{"formula": "an isolated pair of neutral Sc and W atoms", "case": "lowest electronic state found, head-on collision, by centre-of-mass energy", "xc": "scalar-relativistic MP2", "remark": "not checked against measurements", "distance of closest approach at 300 eV [Å]": 0.837, "distance of closest approach at 1000 eV [Å]": 0.616, "distance of closest approach at 3000 eV [Å]": 0.4399}
{"formula": "free pair of neutral argon and titanium atoms", "case": "lowest electronic state found, head-on collision, vs. center-of-mass energy", "xc": "scalar-relativistic LDA", "remark": "not checked against measurements", "distance of closest approach at 1000 eV [Å]": 0.4722, "distance of closest approach at 3000 eV [Å]": 0.3098}
{"formula": "an isolated pair of neutral Zn and Pd atoms", "case": "lowest electronic state found, head-on collision, by centre-of-mass energy", "xc": "scalar-relativistic PBE0", "remark": "not checked against measurements", "distance of closest approach at 1 eV [Å]": 1.861, "distance of closest approach at 3 eV [Å]": 1.748, "distance of closest approach at 10 eV [Å]": 1.560, "distance of closest approach at 30 eV [Å]": 1.345, "distance of closest approach at 100 eV [Å]": 1.085, "distance of closest approach at 300 eV [Å]": 0.844}
{"formula": "free pair of neutral chromium and bismuth atoms", "case": "lowest electronic state found, head-on collision, vs. center-of-mass energy", "xc": "scalar-relativistic MP2", "remark": "not checked against measurements; lacks spin-orbit coupling, which matters here", "distance of closest approach at 1 eV [Å]": 2.084, "distance of closest approach at 3 eV [Å]": 1.951, "distance of closest approach at 10 eV [Å]": 1.727, "distance of closest approach at 30 eV [Å]": 1.469}
{"formula": "an isolated pair of neutral In and Re atoms", "case": "lowest electronic state found, head-on collision, by centre-of-mass energy", "xc": "scalar-relativistic LDA", "remark": "not checked against measurements", "distance of closest approach at 300 eV [Å]": 0.980, "distance of closest approach at 1000 eV [Å]": 0.740, "distance of closest approach at 3000 eV [Å]": 0.545}
{"formula": "an isolated pair of neutral Ba and Pb atoms", "case": "lowest electronic state found, head-on collision, by centre-of-mass energy", "xc": "scalar-relativistic CCSD(T)", "remark": "not checked against measurements; less sure, as one determinant describes the pair poorly", "distance of closest approach at 1000 eV [Å]": 0.796}
{"formula": "free pair of neutral zinc and bismuth atoms", "case": "lowest electronic state found, head-on collision, vs. center-of-mass energy", "xc": "scalar-relativistic MP2", "remark": "not checked against measurements", "distance of closest approach at 300 eV [Å]": 0.925}
{"formula": "free pair of neutral boron and cobalt atoms", "case": "lowest electronic state found, head-on collision, vs. center-of-mass energy", "xc": "scalar-relativistic LDA", "remark": "not checked against measurements", "distance of closest approach at 1000 eV [Å]": 0.3143, "distance of closest approach at 3000 eV [Å]": 0.1937}